Calculations on K4TiSe4 (space group No. 215) with LDA yield a lowest zone-centre optic mode frequency (negative when imaginary) of 33.02 cm^-1.
Calculations on Co3ZnN (space group Pm-3m) with MACE-MPA-0 (machine-learned potential) yield a longitudinal sound velocity vl (polycrystalline) of 6.421 km s⁻¹, an isotropic aggregate VS of 3.293 km s⁻¹ and a θD from elastic constants of 503.2 K.
With rev-vdW-DF2, we obtain for Pt3NiTe4 (space group No. 160) (-3.6% uniaxial strain along [11-20]) an average transverse strain of 1.464 %.
Calculations on NbCl5 (niobium(V) chloride) (space group No. 14) with PBE+D3(BJ) yield a formation energy from the elements of -1.33 eV per atom. In the lab, NbCl5 (C2/m) shows a formation enthalpy of -188 kcal/mol.
Calculations on layered lithium cobalt dioxide (space group No. 166) (+4.5% uniaxial strain along [0001], other dimensions held) with SevenNet-0 (machine-learned potential) yield a strain energy per atom of 6.434 meV per atom and a σ (uniaxial, tension positive) of 5.725 GPa.
Calculations on spinel zinc gallium oxide with PBEsol yield a crystal density of 6.129 g cm⁻³, a mean nearest-neighbor separation of 1.980 Å, an a-axis lattice constant of 8.352 Å and a ⟨dNN⟩ (Zn site, 4-fold coordination) of 1.973 Å. In the lab, it shows a density of 6.1544 g/cm³ and a = 8.34 Å (H1_1 (spinel type), diffraction).
Calculations on Sr5Bi3 (space group No. 193) (-0.75% uniaxial strain along [11-20]) with PBEsol yield an average volume per atom of 37.1 Å³/atom.
Calculations on ordered PbS0.5Se0.5 (space group No. 123) (+1.2% biaxial strain in the (001) plane) with PET-MAD-S 1.6 (machine-learned potential) yield an average volume per atom of 28.7 Å³/atom.
With PBEsol, we obtain for LiCdPdSn (space group No. 216) a density of states within about 0.2 eV of the Fermi energy of 0.252 states/eV per atom, a Fermi velocity averaged over the Fermi surface of 10.20 10⁵ m/s, a Voigt–Reuss–Hill shear modulus of 29.21 GPa, a Hill Young's modulus EH of 78.75 GPa, an elastic stiffness constant C11 of 100.3 GPa and an elastic stiffness constant C12 of 79.47 GPa.
With SevenNet-l3i5 (machine-learned potential), we obtain for Cd4ZnSeS4 (space group No. 8) (-2.4% uniaxial strain along [010]) a strain energy per atom of 2.154 meV per atom and a σ (uniaxial, tension positive) of -1.122 GPa.
Calculations on YGaInN3 (space group No. 8) with PBEsol yield an average volume per atom of 14.6 Å³/atom.
With PBE+D3(BJ), we obtain for Cu2InGaS4 (space group No. 82) a formation energy from the elements of -0.60 eV per atom.
Calculations on ordered MoS0.5Se1.5 (space group No. 187) with PBE (remark: doubtful: it includes the strain energy of another functional's geometry) yield a formation energy from the elements of -0.70 eV per atom.
With r2SCAN+rVV10, we obtain for cubic caesium lead triiodide a theoretical smallest direct gap of 1.618 eV.
Calculations on Ce2CoAgIn (space group No. 26) (-1% biaxial strain in the (100) plane) with PBE yield an a-axis lattice constant of 3.801 Å, a b lattice parameter of 7.640 Å, a unit-cell edge length c of 7.795 Å, a crystal density of 8.243 g cm⁻³, a mean nearest-neighbor separation of 2.727 Å and a smallest first-neighbour distance of cobalt of 2.611 Å.
Calculations on PtAsCu6 (space group No. 225) (on the lattice of PdPtCu6) with PBE yield a mean nearest-neighbor separation of 2.633 Å and a ⟨dNN⟩ (As site, 12-fold coordination) of 2.633 Å.
With LDA, we obtain for CdI2 (cadmium diiodide) (space group No. 137) a bulk elastic modulus of 16 GPa. Experiment gives CdI2 (CdI2 type, P-3m1) a bulk modulus of 18.04 GPa (298 K, isothermal, Hill average of single-crystal elastic constants, Brillouin scattering).
Calculations on In2Ga5AlN8 (space group No. 8) (+1.5% biaxial strain in the (100) plane) with PBEsol yield an average volume per atom of 12.5 Å³/atom.
Calculations on ordered Mg0.375Zn0.625O (space group No. 8) with MACE-MPA-0 (machine-learned potential) yield a formation energy from the elements of -2.00 eV per atom.
Calculations on C (space group R-3m) with LDA (remark: doubtful: the cell is unstable against strain in DFT) yield an elastic stiffness constant C11 of 1056 GPa, an elastic stiffness constant C12 of 199.1 GPa, an elastic stiffness constant C13 of -3.17 GPa, an elastic stiffness constant C33 of 26.07 GPa and an elastic stiffness constant C44 of -15.10 GPa.
With PBE+D3(BJ), we obtain for TaVS5 (space group No. 25) an average volume per atom of 23.8 Å³/atom.
Calculations on PbGeSSe (space group Pmc21) with PBEsol yield a hole effective mass (harmonic mean over directions) of 0.826 m_e.
Calculations on Ag2BiGaO4 (space group No. 164) with PBEsol yield a lowest zone-centre optic mode frequency (negative when imaginary) of 26.89 cm^-1.
Calculations on Li2PdH4 (space group I4/mmm) with PBEsol yield a formation energy from the elements of -0.35 eV per atom.
With PBE, we obtain for Pb2ZrSnO6 (space group P4mm) a crystal density of 8.198 g cm⁻³, a mean nearest-neighbor separation of 2.159 Å, an a-axis lattice constant of 5.863 Å, a unit-cell edge length c of 4.244 Å and a mean first-shell distance at the Sn site of 2.047 Å.
Calculations on ordered TiSi0.5Ge0.5 (space group No. 12) (+1.8% shear strain between [001] and [010]) with r²SCAN yield a density of states within about 0.2 eV of the Fermi energy of 0.534 states/eV per atom, a Fermi velocity averaged over the Fermi surface of 3.794 10⁵ m/s, a strain energy per atom of 0.842 meV per atom and a shear stress component of 0.984 GPa.
With PBEsol, we obtain for NaLiTa2O6 (space group No. 225) a lowest zone-centre optic mode frequency (negative when imaginary) of -201.5 cm^-1, a mean electronic dielectric constant ε∞ of 5.281, an orientationally averaged refractive index in the long-wavelength limit of 2.298 and a Δn (ne − no) of 0.000.
With PBE, we obtain for GeHf2O6 (space group No. 21) a formation energy from the elements of -2.70 eV per atom.
With PBE, we obtain for HfZr2NbO8 (space group I-4) (-3% uniaxial strain along [001]) an average volume per atom of 11.1 Å³/atom.
Calculations on HfZrS2Se2 (space group No. 164) (-2% biaxial strain in the (0001) plane) with PBE+D3(BJ) yield a strain energy per atom of 7.470 meV per atom and a mean in-plane stress σ∥ (positive = tensile) of -2.774 GPa.
Calculations on ordered Ge0.2Si0.8 (space group No. 160) (-1.5% biaxial strain in the (0001) plane) with PBEsol yield an average volume per atom of 20.0 Å³/atom.
With r²SCAN, we obtain for Cs2CoZn2O4 (space group No. 15) a net magnetization of 0.00 μB per atom.